DFT results

| Crystal | System | Functional | Remark | d_min(Ru–Al) [Å] | Longest Ru–Al bond [Å] | Smallest bond length d(Ru–Ru) [Å] | Longest Ru-Ru bond distance [Å] | Shortest Ru–C bond length to the adsorbate [Å] | Longest Ru–C bond length to the adsorbate [Å] |
|---|---|---|---|---|---|---|---|---|---|
| RuAl(110) (clean surface) | surface Ru atom (bonded to 6 Al and 4 Ru, and to 2 C of the adsorbate; 0.2 Å above the adsorbate-free surface's top heavy atom) beside reacted MgCp2 (split into C5H5Mg (on Al and Ru) and C5H5 (on Ru)), coverage 1.00 per nm² | r2SCAN+rVV10 | other products may be lower | 2.58 | 2.73 | 2.95 | 3.10 | 2.19 | 2.21 |